Calculated properties

PBEsol on r²SCAN geometries predicts that Ge_Al in vanadium aluminium carbide (V₂AlC) (P6₃/mmc) (remark: not checked against measurements) has a Ge impurity formation energy, referenced to bulk Ge and bulk Al of -0.08 eV.
r2SCAN predicts that Oᵢ in moly disilicide (MoSi₂) (I4/mmm) (most stable site, O next to 2 Si and 2 Mo, O taken from H2O with release of H2) (remark: not checked against measurements) has a solution energy E_sol excluding zero-point energy of 3.66 eV and a ZPE-corrected solution energy of 3.46 eV.
PBEsol on r²SCAN geometries predicts that Na_Os in osmium (Os) (P6₃/mmc) (remark: not checked against measurements) has an E_sol(Na) vs. bulk Na of 3.85 eV.
PBE0-D3(BJ) on r²SCAN+rVV10 geometries gives one H2 molecule in vitreous SnO₂ (at one cell's lowest site, centred 2.42 Å from the nearest atom of the undisturbed glass, closest contact H to O 2.08 Å) (remark: not checked against measurements; a learned potential made the glass; for the intact gas, which may also react with the glass) a gas insertion energy E_ins (w.r.t. the free gas, negative for binding) of 0.09 eV.
r2SCAN predicts that Clᵢ in hafnium(III) nitride (HfN) (Fm3̄m) (most stable site, Cl takes a site of N and pushes that atom out, Cl next to 4 N and 6 Hf, host N displaced off the lattice sites, Cl taken from HCl with release of H2) (remark: not checked against measurements; the small cell strains the interstitial, raising its energy) has a solution energy E_sol excluding zero-point energy of 8.32 eV and a ZPE-corrected solution energy of 8.34 eV.
r2SCAN predicts that Li_Si in titanium disilicide (TiSi₂) (Cmcm) (the lowest of the inequivalent sites, rich limits set by the pure elements or spontaneous vacancies, ignoring other compounds) (remark: not checked against measurements) has a heat of solution of bulk lithium at the Ti-rich limit of -0.67 eV and a heat of solution of bulk lithium at the Si-rich limit of 0.03 eV.
RPBE on r²SCAN geometries gives Y_Ta in tantalum heminitride (Ta₂N) (P3̄1m) (rich limits set by the pure elements or spontaneous vacancies, ignoring other compounds) (remark: not checked against measurements) a heat of solution of bulk yttrium at the Ta-rich limit of 0.50 eV and a heat of solution of bulk yttrium at the N-rich limit of -0.67 eV.
r2SCAN gives the bound P–vacancy pair, with the vacancy on the Ni site, in trinickel silicide (Ni₃Si) (Pm3̄m) (P next to 11 Ni and 1 Si, one Si atom moved from its own site to a site of Ni, including the vacancy's formation, P taken from PH3 with release of H2, removed Ni referred to the pure element) (remark: not checked against measurements) a solution energy E_sol excluding zero-point energy of 0.42 eV and a ZPE-corrected solution energy of 0.22 eV.
RPBE on r²SCAN geometries gives Zn_N in CNTi₂ (I4₁/amd) (an ordered alloy) (remark: not checked against measurements) a Zn impurity formation energy, referenced to bulk Zn and N₂ of 5.67 eV.
RPBE on rescaled r²SCAN geometries predicts that the bound I–vacancy pair, with the vacancy on the Si site, in nickel monosilicide (NiSi) (Pnma) (I next to 6 Ni and 3 Si, including the vacancy's formation, I taken from HI with release of H2, removed Si referred to the pure element) (remark: not checked against measurements) has a solution energy E_sol excluding zero-point energy of 4.17 eV and a solution energy including r2SCAN zero-point energy of 4.19 eV.
PBEsol on r²SCAN geometries gives Cr_W in tungsten hemicarbide (W₂C) (P3̄1m) (remark: not checked against measurements) a Cr impurity formation energy, referenced to bulk Cr and bulk W of 0.08 eV.
r2SCAN predicts that Mg_Zr in zirconium(IV) carbide (ZrC) (Fm3̄m) (remark: not checked against measurements) has a Mg impurity formation energy, referenced to bulk Mg and bulk Zr of 4.63 eV.